{"compound": "Ni8Ga2Sb", "system": "(001) film, about 11 Å thick (on the ordered crystal's own axes), with Ru for the outermost Ni", "method": "GGA-PBEsol", "calculated bandgap energy [eV]": 0.00}